Comparing methods with experiment: density

chernovite-(Y) (YAsO4): calculated: DFT-PBE 4.654 g/cm³; DFT-r2SCAN 4.81 g/cm³; DFT-PBEsol 4.815 g/cm³ | expt.: 4.85 g/cm³ (chernovite (zircon type)); 4.866 g/cm³ (chernovite, single crystal, calculated from X-ray cell); 4.87 g/cm³ (chernovite)
PbPtF6 (R-3m): calculated: DFT-HSE06 7.66 g/cm³; DFT-r2SCAN 7.87 g/cm³; DFT-PBE 7.4 g/cm³ | expt.: 7.98 g/cm³ (BaGeF6 type, powder)
La3CuSiSe7 (P63): calculated: DFT-HSE06 5.753 g/cm³; DFT-r2SCAN 5.72 g/cm³; DFT-PBEsol 5.975 g/cm³ | expt.: 5.836 g/cm³ (hexagonal, calculated from X-ray cell)
NdO(OH) (P21/m): calculated: DFT-r2SCAN 5.84 g/cm³ | expt.: 5840 kg/m³, or 5.84 g/cm³ (monoclinic)